Computed values

Q: What does RPA@r2SCAN give for Ni2TiSi3 in R3m, rhombohedral?
A: The formation energy is -0.4 eV/atom.